Calculated properties

At the DFT (r2SCAN) level, rhombohedral Zr2VAl3 (space group No. 166) shows a net moment of 0.00 μB per atom.
According to r2SCAN+rVV10, InSn2As (space group I-42d) has a net moment of 0.00 μB per atom.
At the r2SCAN+U level, Tm2MnGe4O12 (space group Cmme) (remark: 4f moments left out; the magnetic order is undecided) shows a net moment of 0.00 μB per atom.
At the DFT (r2SCAN) level, AgCuCdSiTe4 (space group I-4) shows a net moment of 0.00 μB per atom.
At the DFT (r2SCAN) level, hexagonal LaPtInH2 (space group No. 194) shows a net moment of 0.00 μB per atom.
At the DFT (r2SCAN) level, Zr4SnSi7 (space group P-1) shows a net moment of 0.00 μB per atom.
At the DFT (r2SCAN) level, LTT La2NiO4 shows a net moment of 0.00 μB per atom.
According to DFT (r2SCAN), orthorhombic NbMoN2 (space group No. 59) has a net moment of 0.00 μB per atom.
According to r2SCAN+rVV10, triclinic CoRu11O48 (space group No. 1) (remark: the magnetic order is undecided) has a net moment of 0.05 μB per atom.
At the DFT (r2SCAN) level, trigonal MnCo3Ge2 (space group No. 164) shows a net moment of 1.03 μB per atom.
According to DFT (r2SCAN), NaBeSb (space group P63/mmc) has a net moment of 0.00 μB per atom.
According to hybrid DFT (HSE06), orthorhombic TmAuMo2O8 (space group No. 59) (remark: 4f moments left out) has a net moment of 0.00 μB per atom.